We ran r2SCAN on cubic Gd₂FeTe₄ (space group Fd-3m, cubic) (remark: the magnetic order is undecided) and found that its largest atomic moment is 7.07 μB, its magnetisation is 0.88 T and its lead of parallel spins over the best other order is 0.0 meV per magnetic atom. When rhombohedral ScNb₅Mn₆Ga (space group R3m, rhombohedral) is calculated with r2SCAN, the density is 7.34 g/cm³, the energy above competing phases is 17 meV/atom, the cohesive energy is 4.60 eV/atom and the states at Fermi level is 0.85 per eV per atom. When cubic rubidium auride (space group Fm-3m, cubic) is calculated with HSEsol, the calculated band gap is 2.6 eV. We ran r2SCAN on orthorhombic AgZnPS₄ (space group Pna2₁, orthorhombic) and found that its net moment is 0.0 μB/atom. When orthorhombic calcium manganite is calculated with PBEsol+DMFT at 600 K, the magnetic ions' share of the states at the poorer edge of that gap is 60 %. When rhombohedral Rb₃Fe₄Cl₁₂ (space group R-3, rhombohedral) is calculated with r2SCAN+U, the density is 3.10 g/cm³ and the energy above competing phases is 53 meV/atom. When Tl2Fe3O3(SO4)2 (space group P321) is calculated with r2SCAN, the largest atomic moment is 3.59 μB, the magnetisation is 0.16 T, the size of the spin polarisation at Fermi level is 96 % and the lead of parallel spins over the best other order is -175.1 meV per magnetic atom. We ran r2SCAN on cubic Os₂NbAl (space group Fm-3m, cubic) and found that its bulk modulus is 279 GPa. We ran HSE06 on LaSCl (space group P21/c) and found that its calculated least direct gap is 4.05 eV. We ran r2SCAN+rVV10 on LiMnSb (space group F-43m) and found that its largest atomic moment is 4.14 μB, its magnetisation is 0.00 T and its lead of parallel spins over the best other order is -125 meV per magnetic atom. We ran r2SCAN+U on Na2CoF6 (space group P42/mnm) and found that its density is 3.16 g/cm³. When rhombohedral La₂TeI₂ (space group R-3m, rhombohedral) is calculated with r2SCAN+D3, the density is 5.65 g/cm³, the energy above competing phases is -13 meV/atom and the states at Fermi level is 0.50 per eV per atom. We ran r2SCAN on tetragonal HfTiBi (space group I4/mmm, tetragonal) and found that its net moment is 0.0 μB/atom. We ran PBE on tetragonal Li₆Mn₄Sb₅ (space group I-4, tetragonal) and found that its largest atomic moment is 3.94 μB, its magnetisation is 0.00 T, its size of the spin polarisation at Fermi level is 0.0 % and its lead of parallel spins over the best other order is -52 meV per magnetic atom. When tetragonal SrPbF₄ (space group P4/mmm, tetragonal) (anion: F, start: crystal) is calculated with r2SCAN, the energy of hydrolysis to HF is 0.91 eV per H₂O. When cubic LiSiB (space group F-43m, cubic) is calculated with r2SCAN, the energy of formation is 0.2 eV/atom. We ran PBE on hexagonal cesium titanium trichloride (space group P-6m2, hexagonal) and found that its volume is 29 Å³/atom. We ran HSE06 on Na2Mg(SeO4)2·2H2O (space group P-1) and found that its calculated band gap is 6.0 eV. We ran r2SCAN on cubic BaCa (space group Fd-3m, cubic) and found that its net moment is 0.0 μB/atom. We ran r2SCAN on monoclinic RuPdSb₆ (space group C2/m, monoclinic) and found that its net moment is 0.0 μB/atom. We ran r2SCAN on orthorhombic uranium monosilicide (space group Pnma, orthorhombic) and found that its net moment is 0.0 μB/atom. When hexagonal BaRh₆Bi₄ (space group P-6m2, hexagonal) is calculated with r2SCAN, the density is 11.78 g/cm³, the energy above competing phases is 92 meV/atom, the cohesive energy is 4.19 eV/atom and the states at Fermi level is 0.51 per eV per atom. When tetragonal Rb₂AuI (space group P4/mmm, tetragonal) is calculated with HSE06, the calculated band gap is 1.9 eV. When orthorhombic Li₂FeO₄ (space group Pmn2₁, orthorhombic) is calculated with r2SCAN+U, the largest atomic moment is 1.47 μB, the magnetisation is 0.27 T and the lead of parallel spins over the best other order is 2 meV per magnetic atom. When BiB2AsO6 (space group P21) is calculated with HSE06, the calculated band gap is 5.5 eV. We ran r2SCAN on monoclinic ThNiRuB₂ (space group C2/c, monoclinic) and found that its density is 9.85 g/cm³, its energy above competing phases is 63 meV/atom, its cohesive energy is 6.39 eV/atom and its states at Fermi level is 0.62 per eV per atom. When tetragonal Ta₃Ir₇Cu₁₀ (space group P4/mmm, tetragonal) is calculated with PBE, the volume is 14 Å³/atom. When orthorhombic iron oxyfluoride (space group Pmn2₁, orthorhombic) is calculated with PBE, the net moment is 0.0 μB/atom. We ran r2SCAN+U on monoclinic Ba₂CoFeO₆ (space group Cc, monoclinic) and found that its energy of formation is -2.0 eV/atom. We ran r2SCAN+rVV10 on orthorhombic lithium metavanadate (space group Ama2, orthorhombic) and found that its shear modulus is 17.1 GPa and its Young's modulus is 44.9 GPa. We ran PBE on monoclinic LiBeN (space group P2₁/c, monoclinic) and found that its calculated least direct gap is 2.95 eV. We ran r2SCAN+rVV10 on tetragonal cadmium arsenide (space group P4₂/nmc, tetragonal) and found that its shear modulus is 21 GPa and its Young's modulus is 55 GPa. Measurements on Cd3As2 (I41/acd) find a Young's modulus of 43.6 GPa (polycrystal, ultrasonic wave velocities).